DFT results

hybrid DFT (HSE06) run on zinc-blende InP (F-43m), Sn on In's site next to a vacancy of P, charge +1, spin 1/2, about Cs symmetry (remark: this charge is never the stable one) finished: N↑ − N↓ summed over all In atoms = 0.51 electrons, N↑ − N↓ summed over all P atoms = 0.38 electrons, N↑ − N↓ summed over all Sn atoms = 0.11 electrons
DD-PBE0 on HSE06 geometries run on bixbyite In2O3 (Ia-3, #206), selenium atom occupying an oxygen lattice site (Se_O), q = +1, S = 1/2, approximately C1 symmetry (remark: this charge is never the stable one) finished: N↑ − N↓ summed over all In atoms = 0.04 electrons, N↑ − N↓ summed over all O atoms = 0.55 electrons, N↑ − N↓ summed over all Se atoms = 0.41 electrons
PBEsol on HSE06 geometries run on monoclinic ZrO2 (P21/c, #14), indium atom occupying a zirconium lattice site (In_Zr), q = 0, S = 1/2, approximately C1 symmetry (remark: a lower, rearranged state exists) finished: N↑ − N↓ summed over all In atoms = 0.00 electrons, N↑ − N↓ summed over all O atoms = 1.03 electrons, N↑ − N↓ summed over all Zr atoms = -0.03 electrons
DD-PBE0 on HSE06 geometries run on cassiterite (SnO2), indium atom occupying a tin lattice site (In_Sn), Q = +1, S = 1, pseudo-C2v symmetry finished: N↑ − N↓ summed over all In atoms = -0.01 electrons, N↑ − N↓ summed over all O atoms = 2.04 electrons, N↑ − N↓ summed over all Sn atoms = -0.03 electrons